Calculated properties

HSE06 hybrid DFT run on Cs2KCuF6 (space group Fm-3m) finished: largest atomic spin magnetic moment = 1.301 μB
LDA+U run on Cd2Hg2ZnS5 (space group I-4m2) finished: calculated Eg (direct) = 0.355 eV